Calculations on the reaction WCl<sub>6</sub>(g) + 7 SiHCl<sub>3</sub>(g) → WSi<sub>2</sub>(s) + 5 SiCl<sub>4</sub>(g) + 7 HCl(g) with ωB97M-V with measured sublimation enthalpies and rev-vdW-DF2's formation energy of the solid (remark: this method missed its lab check) yield a reaction enthalpy at 298 K of -0.72 eV. With r²SCAN+rVV10//rev-vdW-DF2, we obtain for the reaction W(OH)F4* → WF4* + OH* on W(110) (remark: this method puts whole depositions too far uphill) a Δ<sub>r</sub>E for separately adsorbed species of -0.57 eV. Calculations on a neighbouring pair of S vacancies, one in the top and one in the bottom S sublayer, in free-standing monolayer 1T-HfS<sub>2</sub> with r²SCAN+rVV10 + SOC (remark: a shallow level, mostly set by the cell's size; depends on the cell's size; such values missed their lab check) yield a double donor level (2+/+) above E<sub>v</sub> of 0.97 eV, a double donor level (2+/+) below E<sub>c</sub> of 0.60 eV, a CTL (+2/+1) w.r.t. vacuum of -5.68 eV, a donor level (+/0) above E<sub>v</sub> of 1.34 eV, a donor level (+/0) below E<sub>c</sub> of 0.23 eV and a CTL (+1/0) w.r.t. vacuum of -5.30 eV. Calculations on an O atom (bonded to 2 In, 1 Ga and 1 Zn; 2.46 Å from the defect) at an O vacancy holding one H (charge -1; as H on metal; the missing O was bonded to 2 In and 2 Zn; nearest metals Zn at 1.7 Å, Zn at 1.9 Å, In at 2.7 Å, In at 2.7 Å and Ga at 3.2 Å) in amorphous InGaZnO4 (cooled at 270 K/ps) with LAK on r²SCAN geometries (remark: such values missed their lab check; a learned potential made the glass; metals trap two of the electrons, and in HSE06 such forms are almost never as stable as charge +1; includes a lasting rearrangement of the glass) yield an oxygen-17 quadrupolar coupling C_Q of 2.48 MHz. With r²SCAN-D4/SMD//B3LYP-D4, we obtain for the aqueous cleavage of the Si-N bond of Si(OSi(OH)3)(OH)2-NHSiH3 (a cluster model of nitride with silica on it) by acid hydrolysis with H3O⁺ (3 added explicit waters, c(etchant) = 1 mol/L, along the associative path) (remark: this method missed its lab check; the change with temperature is unreliable; ωB97M-V's Si-N barriers are far below those from measured etch rates) a log10 k (Eyring, per bond, k in s⁻¹, 80 °C, 1 M etchant) of 5.9 and a log10 k (Eyring, per bond, k in s⁻¹, 160 °C, 1 M etchant) of 4.9. Calculations on the gas-phase ion-pair formation e⁻ + Sn(NH2) → Sn⁺ + NH2⁻ + e⁻ with r²SCAN-D4//ωB97X-D3(BJ) (remark: not checked against measurements) yield a minimum energy thermochemically required for the reaction at 0 K of 9.69 eV. With r²SCAN+rVV10//rev-vdW-DF2, we obtain for the reaction cyclo[C(CH3)CH2CH2CHCH]* → MeCpH* + H* on Ir(111) (MeCpH: 1-methylcyclopentadiene) (remark: the same calculation in rev-vdW-DF2 missed its lab check) an E<sub>a</sub> from the adsorbed reactant of 0.22 eV. With PBE0-D3(BJ), we obtain for gaseous AsH2(NHtBu) a min. d(As-H) (central atom–ligand) of 1.520 angstrom, a maximum centre–ligand As–H bond distance of 1.534 angstrom, a d(As-N), centre to ligand of 1.843 angstrom, a central As atomic charge from intrinsic atomic orbitals of 0.37 e and a net Bader charge on the As center of 1.05 e.